DFT results

formula  symmetry  theory  G [GPa]  Young's modulus E [GPa]
ZrTi2Nb  Fm-3m  DFT-r2SCAN  8  24
VCo3Be2  Cmmm  DFT-r2SCAN  127  314
Bi3RhZrIr3O14  C2, No. 5  DFT-r2SCAN  86  221
Sr4BiO7  P2_1, No. 4  DFT-r2SCAN  41  106